Computed values

Compound	System	Method	Si–B(leaving group) distance [Å]
second intermediate in the aqueous oxidation of the Si-B bond of SiH2(OH)-BH3⁻ (a cluster model of boron-doped silicon) by H2SO5	3 further explicit waters, etchant at 1 mol/L, its parts already together, multistep oxidation; at this point: adduct	B3LYP-D4/C-PCM	2.259